Simulation summary

## Mg3MoN4 (space group C2/m), (110) surface, 11.2 Å film
GGA-PBEsol results
ionisation energy: 4.44 eV

## (11-20)-oriented BiGaO3 surface (space group No. 148), film 7.8 angstroms in thickness
HSE06 results
ionisation energy: 6.96 eV

## ZrIn3, (100) film, about 11 Å thick, with Pb for the outermost In
r²SCAN results
calculated band gap Eg: 0.00 eV

## Ir3RhSr2 (space group No. 166)
HSE06 results
density of states within about 0.4 eV of the Fermi energy: 0.581 states/eV per atom

## (100)-oriented Co3Ni8 surface (space group No. 12), film 11.3 angstroms in thickness
GGA-PBEsol results
γ_surf: 2.85 J/m2

## CoPd3 (space group P4/mmm), (110) surface, 7.6 Å film
PBEsol+SOC results
electron work function: 5.00 eV

## (001)-oriented GaNiO3 surface (space group No. 148), film 8.8 angstroms in thickness
HSE03 results
maximum site-projected spin moment: 1.708 Bohr magnetons

## AuGa5Te8 (space group No. 5), Te_i^0, relative to the pure elements, supercell of 56 atoms
r2SCAN+rVV10+SOC results
remark: doubtful: it includes the strain energy of another functional's geometry
E_form: 1.79 eV

## Co2FeNi2 (space group No. 166)
PBEsol+DMFT results
maximum dynamically screened moment of a d shell in the paramagnetic state: 1.776 Bohr magnetons
max. d-shell μ_inst: 2.363 Bohr magnetons

## wolframite-type InO4Ta, H_O (next to 1 In and 2 Ta), 3.12% H doping
DD-RSH-CAM results
calculated maximum gap around the Fermi energy: 4.733 eV
calculated energy gap between occupied and unoccupied states: 1.541 eV
total spin moment per cell: 1 Bohr magnetons
maximum site-projected spin moment: 0.147 Bohr magnetons

## Ni2GeO4 (space group Fd-3m), Sb substituting for Ni, 1 in 8
PBEsol+DMFT results
maximum dynamically screened moment of a d shell in the paramagnetic state: 1.888 Bohr magnetons
max. d-shell μ_inst: 1.922 Bohr magnetons

## (10-10)-oriented Ca4In3 surface (space group No. 148), film 8.3 angstroms in thickness
r²SCAN results
calculated band gap Eg: 0.00 eV

## (11-20)-oriented ordered Ta0.5Nb0.5N surface (space group No. 187), film 7.3 angstroms in thickness
vdW-DF-cx results
calculated band gap Eg: 0.00 eV

## BiBr2SbSr4 (space group No. 11)
GGA-PBEsol results
volume per atom: 35.9 Å^3/atom

## (10-10)-oriented Ca3Ge2In3Pd surface (space group No. 189), film 6.3 angstroms in thickness
r2SCAN+SOC results
remark: doubtful: it includes the strain energy of another functional's geometry
γ_surf: 1.02 J/m2

## CoMg6NiO8 (space group No. 123), V_O^0 (next to 5 Mg and 1 Ni), calculated in a cell of 32 atoms
r²SCAN results
mean outward relaxation of the nearest neighbours around the defect: 0.002 Å
largest displacement magnitude among host-lattice atoms: 0.229 Å

## (001)-oriented AlNi2Pt6 surface (space group No. 12), film 7.7 angstroms in thickness
GGA-PBEsol results
γ_surf: 2.48 J/m2

## AgAuBa2Mg4Si2 (space group No. 38)
r²SCAN results
volume per atom: 24.8 Å^3/atom

## Pb7Se6Te (space group No. 2), V_Se^0 (site 2 of 3), relative to the pure elements, supercell of 28 atoms
PET-OMAD-S (machine-learned potential) results
E_form: 2.21 eV

## Mg2Pb3Pd8SnY2 (space group No. 8)
SevenNet-0 (machine-learned potential) results
enthalpy of formation: -0.61 eV/atom

## Se4SnZr (space group No. 36)
LDA results
remark: doubtful
average electron effective mass: 0.43 m₀

## Al3IrTi (space group No. 221), B_i^0, calculated in a cell of 30 atoms
r²SCAN results
density of states within about 0.4 eV of the Fermi energy: 0.545 states/eV per atom
degree of spin polarisation around EF: 51.84 %
total spin moment per cell: 9.005 Bohr magnetons
maximum site-projected spin moment: 1.045 Bohr magnetons

## Pd5V (space group No. 65)
BEEF-vdW results
density of states within about 0.4 eV of the Fermi energy: 1.137 states/eV per atom
degree of spin polarisation around EF: 36.35 %
maximum site-projected spin moment: 1.079 Bohr magnetons

## NbAu2 (space group P6/mmm), Na substituting for Nb, 1 in 9
GGA-PBEsol results
density of states within about 0.4 eV of the Fermi energy: 0.388 states/eV per atom